Simulation summary

DFT-HSE06 gives CsPb2F5 (P-3m1, no. 164) a calculated least direct gap of 5.08 eV and a density of 6.34 g/cm³.

DFT-HSE06 gives LuYCu2Te4 (P2/m, no. 10) a calculated least direct gap of 1.09 eV.

DFT-HSE06 gives BaMg5P4 (P2/c) a calculated least direct gap of 2.19 eV.

r2SCAN+rVV10 predicts that La2ZrS5 (Pbam, no. 55) has a calculated least direct gap of 0.42 eV.

r2SCAN+rVV10 gives CsGeCl3 (P212121, no. 19) a calculated least direct gap of 4.06 eV.

DFT-HSE06 predicts that BaLaScO4 (P21) has a calculated least direct gap of 5.32 eV.

DFT-HSE06 gives RbNaNi2F6 (P4/mmm) a calculated least direct gap of 6.24 eV.

DFT-r2SCAN gives LiSrCaFeN2 (P42/m) a calculated least direct gap of 1.04 eV.